First-principles data

| Crystal | Symmetry | Method | Average DOS within approximately ±0.4 eV of the Fermi level [states/eV per atom] |
|---|---|---|---|
| Ga$_{2}$In$_{3}$MgO$_{8}$ | Imm2 | LDA | 0.094 |